Calculated properties

Task: estimate the DFT (PBEsol) result for a neutral O vacancy (site 1 of 3) in Sr2MnWO6 in P21/c (40-atom cell, from the pure elements) (remark: not the ground state).
Answer: ΔEf 5.15 eV

Task: estimate the r²SCAN+rVV10 result for a substitutional P impurity in 3R graphite (carbon) (1/50 substitution) (remark: doubtful).
Answer: total magnetization of the cell 0.481 μB and largest atomic spin magnetic moment 0.042 μB

Q: What does r2SCAN meta-GGA give for the hexagonal W2Fe3Si(10-10) surface in P63/mmc, #194 (12.2 Å thick layer)?
A: The net magnetization is 1.26 μB/atom.

Task: estimate the DD-RSH-CAM result for vanadium-site Pd in tetragonal lanthanum vanadate (1/6 substitution).
Answer: theoretical gap between the highest occupied and lowest unoccupied levels 3.873 eV, total magnetization of the cell 1 μB and largest atomic spin magnetic moment 0.187 μB

Task: estimate the r²SCAN+D4 result for a neutral Se vacancy defect (next to 3 Hg and 1 Mg) in monoclinic ordered Mg0.4Hg0.2Zn0.4Se in Cm, #8 (30-atom supercell, referenced to the pure elements).
Answer: ΔEf 1.76 eV

Task: estimate the MACE-MPA-0 (machine-learned potential) result for the tetragonal MnGa3(100) surface in P42/mnm, #136 (12.3 Å thick layer).
Answer: surface energy γ 1.25 J/m2

Q: What does DFT (PBEsol) give for the (11-20) surface of MgCdZn3Te5 in R3m (4.4 Å film)?
A: The surface energy γ is 0.26 J/m2.

Task: estimate the r2SCAN meta-GGA result for a neutral As vacancy defect (site 1 of 6) in monoclinic GaAl2As3 in Pm, #6 (24-atom supercell, referenced to the pure elements) (remark: doubtful).
Answer: ΔEf 3.84 eV

Task: estimate the LC-ωPBE result for orthorhombic ordered PbSe0.75Te0.25 in Cmmm, #65.
Answer: theoretical largest spacing between adjacent energy levels near the Fermi level 4.373 eV and theoretical gap between the highest occupied and lowest unoccupied levels 4.373 eV

Q: What does HSE06 hybrid DFT give for orthorhombic ordered Hf0.5Zr2.5CP in Amm2, #38?
A: The theoretical band gap Eg is 0.00 eV.

Task: estimate the DFT-LDA result for S substituting for O in CsRb2IrO4 in I-4m2 (1 in 16) (remark: doubtful: it includes the strain energy of another functional's geometry).
Answer: ΔE_sub 2.51 eV

Q: What does DFT (PBEsol) give for the cubic MoZn3(111) surface in Pm-3m, #221 (6.6 Å thick layer)?
A: The DOS within ~0.2 eV of EF is 0.900 states/eV per atom.

Task: estimate the HISS+SOC result for a neutral Se vacancy defect (site 1 of 2) in orthorhombic Tl2Cu2SnSe4 in Fmm2, #42 (36-atom supercell).
Answer: theoretical largest spacing between adjacent energy levels near the Fermi level 1.002 eV and theoretical gap between the highest occupied and lowest unoccupied levels 1.002 eV

Task: estimate the HSE06 hybrid DFT result for Ca2GeS4 in Ama2.
Answer: theoretical largest spacing between adjacent energy levels near the Fermi level 3.649 eV and theoretical gap between the highest occupied and lowest unoccupied levels 3.649 eV

Q: What does r²SCAN+rVV10 give for Co-site As in L10 CoPt (1/16 substitution) (remark: doubtful: it includes the strain energy of another functional's geometry)?
A: The ΔE_sub is 0.29 eV.

Q: What does DFT (PBEsol) give for O-site Ge in geikielite (magnesium titanate) in R-3, #148 (1/24 substitution)?
A: The ΔE_sub is 9.76 eV.

Q: What does MS1 give for the trigonal Pb2CdSeTe2(11-20) surface in P3m1, #156 (10.9 Å thick layer)?
A: The E_vac − E_VBM is 4.94 eV.

Q: What does r2SCAN meta-GGA give for Hf substituting for Y in YScIr in P31m (1 in 9)?
A: The unit-cell edge length a is 7.141 Å, the lattice parameter c is 4.397 Å, the mean distance between the dopant and its 15 nearest neighbours is 3.271 Å and the relative change in volume per atom is -0.965 %.

Q: What does DFT (PBEsol) give for the (11-20) surface of KIrS2 in R-3m (9.3 Å film)?
A: The surface energy γ is 0.99 J/m2.

Task: estimate the r2SCAN meta-GGA result for the (110) surface of NbPd2 in I4/mmm (7.1 Å film).
Answer: workfunction 4.62 eV

Q: What does r2SCAN meta-GGA give for trigonal Nb3Mn8Si in P3m1, #156 (remark: doubtful)?
A: The unit-cell edge length a is 4.938 Å and the lattice parameter c is 7.727 Å.

Task: estimate the HSEsol result for the hexagonal Al3AsSb2(10-10) surface in P63mc, #186 (11.0 Å thick layer).
Answer: conduction band minimum below the vacuum level 3.94 eV

Task: estimate the r²SCAN+SOC result for the (11-20) surface of Mg4RhPd2Au in R-3m (11.1 Å film).
Answer: theoretical band gap Eg 0.00 eV

Task: estimate the DFT (PBEsol) result for tetragonal Co4NiIn5 in P4/mmm, #123.
Answer: DOS within ~0.2 eV of EF 0.607 states/eV per atom, spin polarisation near the Fermi level 14.37 %, modulus of rigidity (Hill average) 57.78 GPa, E_Hill 153.1 GPa, elastic modulus C11 184.4 GPa and elastic modulus C12 123.8 GPa